DFT results

DFT-PBE gives Mn₂Ir₄HgGe (R-3m, No. 166) ((0001) plane strained biaxially by -3%) a magnetic moment of 1.01 μ_B/atom.

r2SCAN+rVV10 gives VPtTe4 (P2/m) (-3% biaxial strain in the (001) plane) a magnetic moment of 0.31 μ_B/atom.

PBE+U gives Li₄TiCr₃O₈ (C2/m, No. 12) a magnetic moment of 0.12 μ_B/atom.

DFT-PBEsol gives TiS (F-43m, No. 216) a magnetic moment of 0.31 μ_B/atom.

DFT (LDA) predicts that MnFePt₂ (Pmmm, No. 47) has a magnetic moment of 0.00 μ_B/atom.

PW91 predicts that Eu3GaO (Pm-3m) has a magnetic moment of 4.40 μ_B/atom.

DFT-PBEsol gives FeIr₂Ni (P4/mmm, No. 123) a magnetic moment of 0.85 μ_B/atom.

DFT-PBEsol gives FePtNi (P3m1, No. 156) (under biaxial strain of +2% in the (0001) plane, other dimensions fixed) a magnetic moment of 1.27 μ_B/atom.